Computed values

Crystal; Symmetry; Theory; Largest phonon frequency in the Brillouin zone [cm-1]; Highest LO phonon frequency at Γ [cm-1]; ⟨ω_ph⟩ [cm-1]; T_D derived from the average phonon frequency [K]; Width of the widest forbidden frequency range between phonon bands [cm-1]; Phonon zero-point energy E_ZP [meV/atom]
Ag1 As1 O4 Zn1; No. 82; r²SCAN; 865; 865; 340; 653; 280; 63.3